Simulation summary

Q: What does r2SCAN ΔSCF give for a Ga atom (neighbours O at 1.87, 1.93, 1.94 and 1.95 Å; H at 1.78 Å; nearest metal Ga at 3.02 Å; 1.78 Å from the defect) at an O vacancy holding two H (charge 0; as two H on metals; the missing O was bonded to 2 In, 1 Ga and 1 Zn; nearest metals Zn at 1.7 Å, Ga at 2.0 Å, In at 2.8 Å, In at 2.8 Å and In at 3.2 Å) in amorphous In-Ga-Zn oxide (In:Ga:Zn = 3:2:1) (remark: not checked against measurements; a learned potential made the glass; includes a lasting rearrangement of the glass)?
A: The core-level Ga 2p binding-energy shift (relative to its element's mean in the defect-free film) is -0.18 eV.

Q: What does HSE give for the point defect Os_Mg in magnesium monoxide (charge +1, spin 1/2, about D4h symmetry, nucleus: O with 6 Mg at 2.07 to 2.11 Å, 4.69 Å from the atom with the most spin, mean of 8 alike)?
A: The principal ¹⁷O hyperfine value (smallest in size) is -0.27 MHz, the principal ¹⁷O hyperfine value (middle in size) is -0.28 MHz, the principal ¹⁷O hyperfine value (largest in size) is -1.06 MHz and the core-polarization part of the isotropic ¹⁷O hyperfine coupling is 0.12 MHz.

Q: What does ωB97X-D3(BJ) give for the product complex of the gas-phase ligand exchange MoF5 + SiH(CH3)3 → MoHF4 + SiF(CH3)3 (doublet)?
A: The Si-F distance (bond that the reaction forms) is 1.67 Å and the Si-F Mayer bond order (bond that the reaction forms) is 0.78.

Q: What does RPBE give for diffusion of the Si self-interstitial in bulk B20 CoSi (remark: the same calculation in r2SCAN missed its lab check; the defect's lowest form includes an antisite, and might come apart)?
A: The migration barrier is 0.69 eV.

Q: What does r2SCAN on HSE06 geometries give for the point defect Ru_i in 4H-carborundum (4H polytype, charge -1, spin 1/2, about C1 symmetry, nucleus: Ru with 4 C at 2.00 to 2.17 Å and 6 Si at 2.16 to 2.48 Å, part of the defect and with the most spin) (remark: not checked against measurements)?
A: The quadrupole coupling eQVzz/h of ¹⁰¹Ru is 96.1 MHz.

Task: estimate the r²SCAN result for an O atom (bonded to 1 In and 2 Zn; to 2 In and 2 Zn without the defect; 1.54 Å from the defect) at interstitial H (charge -1; as a hydroxyl; nearest metals Zn at 2.3 Å, Zn at 2.5 Å, Zn at 2.5 Å, Zn at 2.6 Å and Zn at 2.9 Å) in amorphous In-Ga-Zn oxide (In:Ga:Zn = 1:1:4) (remark: not checked against measurements; a learned potential made the glass; metals trap two of the electrons, and in HSE06 such forms are almost never as stable as charge +1; includes a lasting rearrangement of the glass; without the cell's charged background, about 0.2 eV higher per unit of positive charge; with the core hole its sign may differ).
Answer: initial-state O 1s binding-energy shift (relative to its element's mean in the defect-free film) -0.54 eV and initial-state O 1s binding-energy shift (relative to the same atom without the defect) -0.81 eV

Task: estimate the transition-state theory with Eckart tunneling on PBE0-D3(BJ)//ωB97X-D3(BJ) result for the gas-phase reaction Ta(NH2)Cl4 + NH3 → Ta(NH2)2Cl3 + HCl (remark: the same calculation in ωB97M-V missed its lab check on rates).
Answer: log10 of the rate constant in cm³ molecule⁻¹ s⁻¹ (100 °C, high-pressure limit) -19.9, log10 of the rate constant in cm³ molecule⁻¹ s⁻¹ (200 °C, high-pressure limit) -18.5, log10 of the rate constant in cm³ molecule⁻¹ s⁻¹ (300 °C, high-pressure limit) -17.5 and log10 of the rate constant in cm³ molecule⁻¹ s⁻¹ (400 °C, high-pressure limit) -16.8

Q: What does r2SCAN+rVV10 give for the etch step (*Ge)2(*GeF)SiF + F2(g) → (*Ge)(*GeF)SiF2 + *GeF (F2 breaking the Si-Ge back bond; Ge in place of three of the site's Si neighbours) on F-terminated Si(100)-(2×1) (one F per dimer atom) (cell area 1.18 nm²)?
A: The zero-point correction to the reaction energy (from the separated reactants to the product) is 0.06 eV.